{"compound": "α-cristobalite SiO2(101) at a hydroxyl coverage of 4.9 nm⁻² (one OH per silanol Si)", "system": "reaction O-SiH2(NMe2)* + NH3 → O-SiH2(NH2)* + HNMe2 (co-reactant's ligand exchange; following O-H* + SiH2(NMe2)2 → O-SiH2(NMe2)* + HNMe2; the grafted Si is bonded to one O of the surface), 1.63 nm² supercell", "method": "r2SCAN+rVV10", "remark": "not checked against measurements", "energy of adsorption of the unreacted species (exothermic taken as negative) [eV]": -0.65, "overall reaction energy ΔE (isolated reactants → isolated products) [eV]": 0.12, "ΔE_rxn (separated reactants → separated products, best site found) [eV]": 0.01, "E(adsorbed products before desorption) − E(separated reactants) [eV]": -0.35, "volatile by-product desorption energy [eV]": 0.46}
{"compound": "otherwise H-saturated Ge(110)", "system": "reaction BCl3(g) → BCl2* + Cl* (dissociative adsorption) at two bonded surface atoms (bare Ge and bare Ge), 1.36 nm² surface cell", "method": "RPBE//r2SCAN+rVV10", "remark": "not checked against measurements", "precursor-state adsorption energy before reaction (negative = bound) [eV]": 0.23, "E_rxn (product vs. separated reactants) [eV]": -0.31}